First-principles data

the oxygen interstitial (O_i) in the vicinity of the Al2O3–4H-SiC(0001) interface (5.0 Å into the 4H-SiC from interface 2, the C face, (000-1), of 4H-SiC against Al2O3, bonded to 1 C + 2 Si at charge +2, bonded to 3 Si at charge -2) was studied in HSE06 hybrid DFT (remark: one site in one model; this method missed its lab check), where its Hubbard U of the defect level, U_eff, with q = +1 as the middle charge state equals 0.34 eV.

Within HISS, interstitial hydrogen near the GeO2/Ge(111) heterointerface (2.2 Å into the amorphous GeO2 from interface 1, bonded to 1 O at charge +1, bonded to 1 O at charge -1) (remark: one site in one model; includes a wider rearrangement of the stack; the H stays a proton, with its electrons on the stack's own atoms; the same calculation in HSE06 missed its lab check) is found to have a Hubbard U of the defect level, U_eff, with q = 0 as the middle charge state of -0.22 eV.

Within HISS, the N_O defect in a-Ga-Zn-O (Ga/Zn = 1/2) (at an O site originally bonded to Ga at 1.86 Å, Ga at 1.88 Å, Zn at 1.96 Å) (remark: a learned potential made the glass; not checked against measurements, and a related check on crystals missed; a single hole may be bound too weakly; one site in one model) is found to have an effective correlation energy U_eff of 0.72 eV.

interstitial N atom in the vicinity of the a-Al2O3/a-InGaZnO4 interface (1.1 Å into the amorphous InGaZnO4 from interface 1, bonded to 1 Ga + 2 O at charge +3, bonded to 1 Al + 1 Ga + 1 O + 1 Zn at charge -1) was studied in r2SCAN meta-GGA (remark: one site in one model; a lower electronic state wasn't relaxed; the same calculation in HSE06 missed its lab check), where its Hubbard U of the defect level, U_eff, with q = +1 as the middle charge state equals 0.42 eV and its Hubbard U of the defect level, U_eff, with q = 0 as the middle charge state equals 0.52 eV.

Within TASK, oxygen vacancy (V_O) in the vicinity of the Al2O3/Si(001) interface (2.3 Å into the amorphous Al2O3 from interface 2, the lower (001) face of Si against Al2O3, at a site bonded to 3 Al) (remark: one site in one model; includes a wider rearrangement of the stack; not converged with the cell's size; a lower structure may be missing; the same calculation in HSE06 missed its lab check) is found to have a Hubbard U of the defect level, U_eff, with q = +1 as the middle charge state of 0.04 eV.

nitrogen vacancy (V_N) in the vicinity of the Si2N2O/Si(001) interface (4.3 Å into the amorphous Si2N2O from interface 1, at a site bonded to 3 Si) was studied in TASK (remark: one site in one model; the same calculation in HSE06 missed its lab check), where its Hubbard U of the defect level, U_eff, with q = 0 as the middle charge state equals 0.88 eV.

Within r2SCAN meta-GGA, interstitial oxygen near the interface between amorphous Al2O3 and bixbyite In2O3(001) (2.7 Å into the amorphous Al2O3 from interface 2, bonded to 1 Al + 1 In + 1 O at charge +2, bonded to 3 Al at charge -2) (remark: one site in one model; the defect moves or rebonds away from this site; not converged with the cell's size; its depth differs with its charge; the same calculation in HSE06 missed its lab check) is found to have a Hubbard U of the defect level, U_eff, with q = -1 as the middle charge state of 0.13 eV.

an O vacancy near the interface of HfO2/SiO2 on Si(001) (model 2) (2.8 Å into the amorphous SiO2 from interface 3, the second interface of SiO2 with HfO2, at a site bonded to 2 Si) was studied in r2SCAN meta-GGA (remark: one site in one model; the carrier is trapped on other atoms nearby; its rebonding leaves an atom further out short of a bond; the defect moves or rebonds away from this site; not converged with the cell's size; the same calculation in HSE06 missed its lab check), where its Hubbard U of the defect level, U_eff, with q = +1 as the middle charge state equals -2.65 eV.

Within r2SCAN meta-GGA, a Si vacancy defect near the (001) Si/HfO2 interface (1.6 Å into the Si from interface 2, the lower (001) face of Si against HfO2, at a site bonded to 4 Si) (remark: one site in one model; a nearby site is lower; a lower state of another sort isn't counted; the defect moves or rebonds away from this site; includes a wider rearrangement of the stack; not converged with the cell's size; a charge may be bound only by the small cell; the same calculation in HSE06 missed its lab check) is found to have a Hubbard U of the defect level, U_eff, with q = 0 as the middle charge state of -0.78 eV.

interstitial O atom in the vicinity of the a-HfO2/a-In2O3 interface (1.4 Å into the amorphous In2O3 from interface 1, bonded to 2 In + 1 O at charge +2, bonded to 4 In at charge -2) was studied in HISS (remark: one site in one model; not converged with the cell's size; the same calculation in HSE06 missed its lab check), where its Hubbard U of the defect level, U_eff, with q = -1 as the middle charge state equals -1.26 eV.

Within TASK, an O vacancy near the o-HfO2(100)/a-SiO2 interface (5.7 Å into the amorphous SiO2 from interface 1, at a site bonded to 2 Si) (remark: one site in one model; includes a wider rearrangement of the stack; not converged with the cell's size; the same calculation in HSE06 missed its lab check) is found to have a Hubbard U of the defect level, U_eff, with q = 0 as the middle charge state of 2.65 eV and a Hubbard U of the defect level, U_eff, with q = -1 as the middle charge state of 0.24 eV.

Within HSE06 hybrid DFT, V_O near the a-La2O3/a-SiO2 interface (4.1 Å into the amorphous La2O3 from interface 1, at a site bonded to 4 La) (remark: one site in one model; a lower electronic state wasn't relaxed; a nearby site is lower; a lower state of another sort isn't counted; not converged with the cell's size; a lower structure may be missing; this method missed its lab check) is found to have a Hubbard U of the defect level, U_eff, with q = +1 as the middle charge state of 0.80 eV.